* AgBiF4 (P4/mmm): vdW-DF3-opt2 mean electron mass 0.50 m_e